crystal	space group	system	method	remark	result
ScYCSe	R3m	(11-20) facet, thickness t = 8.9 Å	DFT (LDA)	doubtful: it includes the strain energy of another functional's geometry	surface formation energy 1.52 J/m2
lead oxide PbO	P63mc	nanosheet, 1L	DFT-HSE06	-	EA 1.86 eV
intermetallic YRh2Sn	P4/mmm	zinc on the tin site (ZnSn), 1 out of 8	DFT-HSE06	-	substitution energy E_sub -0.13 eV
strontium gold bismuth oxide Sr2AuBiO6	C2/m	lutetium on the strontium site (LuSr), 1 out of 10	DFT-r2SCAN	-	a 11.34 Å; unit-cell edge length b 5.605 Å; unit-cell edge length c 5.164 Å; mean dopant–neighbour distance over the 5 closest atoms 2.302 Å; ΔV_atom/V_atom -0.414 %